| formula | symmetry | case | functional | remark | result |
|---|---|---|---|---|---|
| Ru (ruthenium) | P63/mmc | ordered substitutional alloy with Sn occupying 1/16 of the Ru sites, charge-neutral Ru15Sn cell with P-6m2 symmetry, under [0001] uniaxial tensile stress, remaining stresses zero | r2SCAN | run without spin, though a magnetic state lies lower at the highest stress | ΔV/V_0 at 1% tensile strain 0.5 %; ΔV/V_0 at 2.5% tensile strain 1.3 %; ΔV/V_0 at 5% tensile strain 2.7 %; ΔV/V_0 at 7.5% tensile strain 4.3 %; ΔV/V_0 at 8.8% tensile strain 5.0 %; ΔV/V_0 at 10% tensile strain 5.7 % |
| Mo (molybdenum) | Im-3m | ordered substitutional alloy with P occupying 1/16 of the Mo sites, charge-neutral Mo15P cell with Pm-3m symmetry, uniaxial tensile loading along [100], all other stress components relaxed to zero | r2SCAN | - | ΔV/V_0 at 1% tensile strain 0.4 %; ΔV/V_0 at 2.5% tensile strain 1.0 %; ΔV/V_0 at 5% tensile strain 2.0 %; ΔV/V_0 at 7.5% tensile strain 2.9 %; ΔV/V_0 at 10% tensile strain 3.8 %; ΔV/V_0 at 12.5% tensile strain 4.3 % |